First-principles data

one-shot HSE06 on r2SCAN+rVV10 orbitals and geometries run on freestanding nanosheet of polar Pmn2_1-phase HfO2 with (100) faces and 3 cation layers, pristine surface, indexed using lattice parameters 3.4, 5.1 and 3.8 Å (remark: not checked against measurements; it may have no barrier to the lower form; only metastable; the k-mesh can miss a band edge) finished: energy from the valence band maximum to the vacuum level (average of both surfaces) = 5.96 eV, electron affinity averaged over both surfaces = 1.93 eV, calculated band gap Eg (counting any surface states) = 4.03 eV
one-shot HSE06 on r2SCAN+rVV10 orbitals and geometries run on unsupported (011) nanosheet comprising 8 cationic layers of m-ZrO2 (P21/c), NH3 uptake: 3 per 38 Å² per face (remark: not checked against measurements; sensitive to the arrangement of H; the k-mesh can miss a band edge) finished: energy from the valence band maximum to the vacuum level (average of both surfaces) = 4.91 eV, electron affinity averaged over both surfaces = 0.74 eV, calculated band gap Eg (counting any surface states) = 4.17 eV